Calculated properties

bare W(110) slab, one impact of a neutral 25 eV Ar atom, incident along the normal, aimed at a point 0.1 Å from the middle of the widest gap between the top atoms, on a line that passes 1.57 Å from W at the top and 1.73 Å from W at the top, slab at 0 K, at the moment of the greatest force on the projectile; r2SCAN+rVV10 on r2SCAN geometries (remark: not checked against measurements; one trajectory, not a mean); PE vs. resting slab + distant projectile 15.08 eV
bare Pt(111) slab, one impact of a neutral 6.8 eV Xe atom, incident at 30° from the normal, on a line that passes 0.61 Å from Pt at the top and 0.42 Å from Pt 2.3 Å below the top, slab at 0 K, at the moment of the greatest force on the projectile; PBEsol on r2SCAN geometries (remark: not checked against measurements; one trajectory, not a mean); PE vs. resting slab + distant projectile 3.66 eV